## monoclinic Cd2Bi2S4IBr (Cm)
r2SCAN results
formation energy: -0.69 eV per atom

## tetragonal Al2BP3 (I-4m2)
PBEsol results
formation energy: -0.31 eV per atom

## tetragonal BaPd2PAs (P4/mmm)
PBEsol results
formation energy: -0.79 eV per atom

## tetragonal TlInSe2 (thallium indium diselenide) (I4/mcm)
PET-MAD-S 1.6 (machine-learned potential) results
formation energy: -0.68 eV per atom